Calculated properties

compound & symmetry & system & theory & result \\
\hline
barium bismuth niobium oxide (Ba2BiNbO6) & R-3 & - & HSE06 & volume 15.6 Å³/atom \\
PaAlBr6Cl2 & Pm & - & r²SCAN & volume 35.7 Å³/atom \\
SnSi9 & Cc & - & r²SCAN & net moment 0.00 μB/atom \\
MoTaSn2Zr12O32 & Fmm2 & - & r²SCAN & volume 11.5 Å³/atom \\
AsTeSe2 & P1 & - & r2SCAN+rVV10 & volume 32.7 Å³/atom \\
Na18LiMg17RhBi17 & Pm & - & r2SCAN+rVV10 & volume 27.9 Å³/atom \\
Ti-Ni-Rh compound TiNiRh2 & P6_3/mmc & neutral Va_Ti center, Ti-rich & r²SCAN & defect formation energy 4.70 eV \\
strontium scandium aluminum nitride (Sr3ScAlN4) & Pnna & - & r2SCAN+rVV10 & volume 16.7 Å³/atom \\
PmAl3 & R-3m & (10-11) surface & r²SCAN & work function 3.22 eV \\
Ta-Pd-In compound TaPd9In2 & P4/mmm & (111) facet & r²SCAN & work function 4.38 eV \\
Zr2TaSn2C2 & P-3m1 & - & r²SCAN & net moment 0.00 μB/atom \\
Co-Rh compound Co2Rh & C2/m & - & r²SCAN & shear modulus 86 GPa; Young's modulus 227 GPa \\
Si4O5(BO3)2 & P1 & - & r2SCAN+rVV10 & net moment 0.00 μB/atom \\
strontium thorium nitride (SrTh3N4) & R-3m & - & r²SCAN & net moment 0.00 μB/atom \\
strontium mercury molybdenum oxide (SrHgMo2O8) & I-4 & - & HSE06 & theoretical least direct gap 3.28 eV; theoretical band gap with spin-orbit coupling 3.19 eV \\
zinc aluminum selenide (Zn2Al2Se5) & Cc & - & HSEsol & energy of formation -0.94 eV/atom \\